Simulation summary

At the DD-PBE0 on HSE06 geometries level, oxygen in an interstitial position paired with nitrogen in an interstitial position (O_i–N_i) in 4H-SiC (4H polytype, charge 0, spin 1/2, about Cs symmetry, nucleus: Si with 4 C at 1.84 to 1.89 Å, 2.67 Å from the atom with the most spin, mean of 2 alike) (remark: this charge is never the stable one; the isotropic part lacks core polarization) shows a ²⁹Si isotropic hf coupling (Axx + Ayy + Azz)/3 of -87.5 MHz and an anisotropic part b of the silicon-29 hyperfine interaction (where A∥ = a + 2b) of -15.5 MHz.
At the HSE06 hybrid DFT level, rhenium in an interstitial position (Re_i) in Si (charge -1, spin 1, about Td symmetry, nucleus: Si with 4 Si at 2.35 to 2.36 Å, 4.49 Å from the atom with the most spin, mean of 12 alike) (remark: sensitive to the k-mesh; the isotropic part lacks core polarization) shows a ²⁹Si isotropic hf coupling (Axx + Ayy + Azz)/3 of -12.1 MHz and an anisotropic part b of the silicon-29 hyperfine interaction (where A∥ = a + 2b) of -0.22 MHz.
At the HSE06 ΔSCF on r²SCAN+rVV10 geometries level, a surface In atom (bonded to 4 O, and to Cl of the adsorbate; 1.1 Å below the adsorbate-free surface's top heavy atom) beside intact adsorbed ZnCl2 on pristine am-InGaZnO4 surface (coverage 0.86 × 10¹⁴ cm⁻²) (remark: its lab check passed, but had no case like this; one small patch, and a learned potential made the glass) shows an In 3d5/2 relative binding energy (substrate line set to zero) of 0.11 eV.
At the BEEF-vdW on rev-vdW-DF2 geometries level, an ordered monolayer of the thiol C11H25NS (R-SH → RS* + ½ H2, R = 11-aminoundecyl) on Ru(0001) (clean surface) (4.54 × 10¹⁴ molecules/cm², 2 per cell) (remark: not checked against measurements) shows an energy of reaction per attached molecule starting from the unfunctionalised substrate and the gas (negative if downhill) of -2.49 eV and a work function of the bare surface of 5.23 eV.
At the RPBE level, Re in bcc Mo at the Σ = 3 symmetric tilt boundary, GB plane (111), rotation axis [1-10] (area per solute atom of 0.69 nm²) (remark: only its sign in r2SCAN was checked against measurements) shows a change in ideal work of separation per segregant atom, Rice-Wang thermodynamic model, segregant at its most favourable site on either fracture surface (negative if embrittling) of 0.20 eV.
According to DFT (PBEsol), Ba-alloyed rock-salt MgO containing 2 Ba in place of Mg per 16 formula units (one quasi-random cell, stress-free, space group Fmm2, pseudocubic axes a ≤ b ≤ c, single domain at 0 K and fixed strain) (remark: not checked against measurements; the rock-salt cell is partly reconstructed; r2SCAN+rVV10 misses the rise in permittivity seen in real (Be,Mg)O films) has a secant permittivity along c between ±1 MV/cm of 13.3, a field-induced polarisation along c at 1 MV/cm, stiffer sense of 1.08 μC/cm2, a stored energy per unit volume at 1 MV/cm applied along c in the stiffer sense of 0.53 J/cm³, an induced dipole moment per unit volume at 1 MV/cm along +c or −c, whichever is dielectrically softer of 1.11 μC/cm2 and a dielectric energy storage density at 1 MV/cm along the more polarizable of the +c and −c directions of 0.56 J/cm³.
According to r²SCAN-D4//PBE0-D3(BJ), the gas-phase reaction InMe2(acac) → InMe2 + acac (acac: acetylacetonato) (remark: not checked against measurements) has a bond strength as the dissociation enthalpy at T = 298 K of 388.8 kJ mol⁻¹.
According to DFT (PBEsol), wurtzite-type AlN with erbium substituted on 16.7% of the cation sites (zero stress, one Al40Er8N48 special quasirandom structure (SQS)) (remark: not checked against measurements) has a cell parameter a of 3.225 angstrom and a unit-cell edge c of 5.067 angstrom.
At the r2SCAN meta-GGA level, wurtzite Al0.67Sc0.33N with 8.33% Ca on the cation sublattice and 8.33% O on the anion sublattice (zero stress, one Al28Sc16Ca4N44O4 special quasirandom structure (SQS)) shows an ε⊥(0) relative to c at fixed strain of 9.72 and a static relative permittivity εr along c at constant strain of 13.01.
According to r²SCAN+rVV10, polar orthorhombic (Pca21) HfO2 with Dy on 6.25% of the cation sites and compensating vacancies on 1.56% of the O sites (stress-free, one SQS (Hf30Dy2O63), homogeneous switching, polar layers become spacers and spacers become polar) (remark: another path to the same state is lower; 4f levels left out) has a volume per cation at the transition state of 35.59 Å³ and a theoretical band-gap energy (at the transition state) of 3.96 eV.
According to ωB97M-V//r²SCAN+rVV10, acetic acid adsorbed on bare monoclinic HfO2(001) (coverage 0.95 per nm², reacted: split into C2H3O (on Hf and O) and OH (on Hf), 1 C-O bond opened) (remark: the surface is metastable, as it has a lower form; other products may be lower) has an adsorption energy of the reacted state relative to the gas-phase molecule (negative if exothermic) of -3.80 eV.
At the ωB97X-D3(BJ) level, the transition state of the gas-phase reaction Si(CH3)3(N(CH3)2) + B(OH)(OSiH3)2 → Si(CH3)3(OB(OSiH3)2) + HN(CH3)2 (singlet path; second reactant: a molecular model of boron's hydroxyl; surface modeled: silica) shows an imaginary-mode wavenumber (magnitude) of 85 cm-1 and a total Hirshfeld charge of the reactant 1 fragment of 0.40 e.
According to r²SCAN+rVV10, HCl adsorbed on the clean Ir(111) surface (adsorbed as the whole molecule, 0.98 per square nanometre) (remark: this method missed its lab check; at best metastable, as a reacted form is lower in r2SCAN+rVV10) has an energy of adsorption, negative when adsorption is favorable of -0.34 eV.
At the a mean-field microkinetic model on rev-vdW-DF2 (worse than guessing on published processes) level, thermal ALD of Al3Ta on Al-terminated Al3Ta(110) from Ta(N(CH3)2)5, then Al(N(CH3)2)3, then H2 (doses: 10 Pa for 2 s then 100 Pa for 10 s then 100 Pa for 10 s, with 5 s purges) (remark: this model missed its lab check; the model has no sink for the precursor's carbon, so any that stays limits growth; no growth of Al3Ta, with solid AlN favoured; that may be false, as this functional puts deposition too far uphill) shows a net areal density of Al atoms added per cycle at 100 °C of 0.00 atoms/nm², a net areal density of Ta atoms added per cycle at 100 °C of 0.00 atoms/nm², a net areal density of Al atoms added per cycle at 200 °C of 0.00 atoms/nm² and a net areal density of Ta atoms added per cycle at 200 °C of 0.00 atoms/nm².
According to HSE06 hybrid DFT, F_O in amorphous In-Zn oxide (In:Zn = 1:3) (EF = EC, relative to ½F2 and ½O2, O site bonded in the pristine host to Zn at 1.98, 2.03 and 2.04 Å and In at 2.06 Å) (remark: a learned potential made the glass; not checked against measurements; one site in one model) has a ΔEf (charge +1) of -1.55 eV.
According to optB88-vdW//rev-vdW-DF2, Ni(CH2CHCH2)2_ad → Ni(CH2CHCH2)(CH2CCH2)_ad + H_ad on δ-Ni2Si (100) (Ni-terminated, axes b < a < c) (remark: the same calculation in rev-vdW-DF2 missed its lab check) has an activation energy from the adsorbed reactant of 0.85 eV and a saddle-point energy with respect to the gaseous reactant of -1.87 eV.
According to DD-r²SCAN, carbon in an interstitial position (C_i) in beta-Si3N4 (total spin moment of 1 μB in the -3 charge state and 0 μB in the -4 charge state, with a metastable structure in the -3 charge state) (remark: one charge is never the lowest (negative U); the same atoms are lower as another defect; an unsure charge correction) has an E(3-/4-) - E_VBM of 4.66 eV and an E_CBM - E(3-/4-) of 2.29 eV.
At the r2SCAN meta-GGA level, Cl on O's site next to interstitial H in alpha-Al2O3 (R-3c) (charge +2) shows a Bader effective charge of an individual Al atom at a distance of 3.6 Å from the defect center of 2.51 e.
At the harmonic transition-state theory on r²SCAN+rVV10//rev-vdW-DF2 level, CHOH(ads) → COH(ads) + H(ads) on CoAl(110) with mixed Al/Co termination (remark: the same calculation in rev-vdW-DF2 missed its lab check on barriers; no saddle, as the path falls straight to the products; the slab's lower magnetic state isn't used) shows a base-10 logarithm of the forward reaction rate constant in s⁻¹ at 200 °C of 13.0, a base-10 logarithm of the forward reaction rate constant in s⁻¹ at 300 °C of 13.1, a base-10 logarithm of the forward reaction rate constant in s⁻¹ at 400 °C of 13.1 and a base-10 logarithm of the per-site reverse rate constant in s⁻¹ at 300 °C and unit coverages of 1.6.
According to RPBE on r²SCAN+rVV10 geometries, a shorted capacitor of polar (Pca21) Hf0.5Zr0.5O2 (001) between Mo(110) electrodes (6 cation planes thick, ordered alloy, bcc Mo strained to fit the film, abrupt single-domain model, polarization counted from cubic fluorite) (remark: the same calculation in HSE06 missed its lab check; the film is so thin that its interfaces distort its middle) has an electron barrier Φe at the interface with negative bound polarization charge of 1.38 eV, an n-type Schottky barrier with polarisation pointing towards the interface of 1.24 eV, a p-type SBH (polarization away from the interface) of 2.80 eV and a depth of the valence-band maximum below the electrode Fermi level (P toward the interface) of 2.93 eV.
At the ωB97X-D3(BJ) level, the gas-phase ligand exchange Ni(acac)2 + BH3 → NiH(acac) + BH2OC(CH3)(CHC(CH3)(O)) (acac: acetylacetonate) (remark: a ground state's spin is unsure) shows an internuclear separation of the reacting Ni–O bond in the first reactant of 1.93 angstrom, a Mayer bond order (MBO) of the reactive Ni–O bond in the first reactant of 1.03 and a net charge on the Ni atom in reactant 1 by Hirshfeld partitioning of 0.42 e.
According to r2SCAN meta-GGA, an O atom (of a hydroxyl; neighbours In at 2.13 Å (which has 6 O), In at 2.42 Å (5 O), In at 2.50 Å (6 O), In at 2.62 Å (5 O); H at 1.014 Å; 1.01 Å from the defect) at interstitial H (charge -1; as a hydroxyl; nearest metals In at 2.5 Å, In at 2.6 Å, In at 2.6 Å, In at 2.7 Å and In at 3.0 Å) in amorphous In-Zn-O with In:Zn = 5:1 (remark: not checked against measurements; a learned potential made the glass; it may ionize in a larger cell; metals trap two of the electrons, and in HSE06 such forms are almost never as stable as charge +1; includes a lasting rearrangement of the glass; without the cell's charged background, about 0.2 eV higher per unit of positive charge; with the core hole its sign may differ) has an O 1s XPS binding energy shift (initial-state approximation) referenced to the mean of all O sites in the defect-free film of -0.04 eV and an O 1s binding energy shift without final-state effects, relative to the same atom in the absence of the defect of 0.06 eV.
According to ωB97M-V/SMD//B3LYP-D4, NH2O⁻ attack on cluster-modeled low-k organosilicate (Si(OSiH3)2(CH3)-OSiH3) in water with Si-O bond rupture (associative pathway, 3 additional explicit waters, etchant concentration 1 mol/L) (remark: this method missed its lab check) has an in vacuo electronic energy contribution to the free energy of activation at 25 °C of -72.2 kJ mol⁻¹, an implicit solvation term in ΔG‡ (25 °C) of 44.8 kJ mol⁻¹, a zero-point vibrational energy (ZPVE) contribution to the Gibbs energy of activation at 25 °C of 11.4 kJ mol⁻¹, a thermal correction to ΔH‡ at 25 °C (ZPE not included) of -0.9 kJ mol⁻¹ and an entropic contribution (−TΔS‡) to the Gibbs free energy of activation at 25 °C of 59.7 kJ mol⁻¹.
According to transition-state theory on HSE06-D3(BJ)//r²SCAN+rVV10, the reaction O-H* + RuO4 → O-RuO3(OH)* on (101) face of α-cristobalite (SiO2) bearing 4.9 single silanol groups per square nanometer (1.63 nm² surface unit cell, gas-phase pressure of 10 Pa) (remark: r2SCAN+rVV10 missed its lab check on sticking probabilities; its electronic state is in doubt; the product can fall back, so it assumes a further step that takes 1 s) has a log10 of the net rate per site in s⁻¹ at 150 °C, ignoring competing reactions of -20.6, a log10 of the net rate per site in s⁻¹ at 250 °C, ignoring competing reactions of -19.1, a log10 of the net rate per site in s⁻¹ at 350 °C, ignoring competing reactions of -18.0 and a log10 of the net rate per site in s⁻¹ at 450 °C, ignoring competing reactions of -17.2.